{"formula": "COOH adsorbed on Si-terminated NbSi2(10-12)", "xc": "optB88-vdW//rev-vdW-DF2", "remark": "the same calculation in rev-vdW-DF2 missed its lab check", "E_f [H2O(g)/CH4(g)/H2(g) reference] [eV]": 1.14}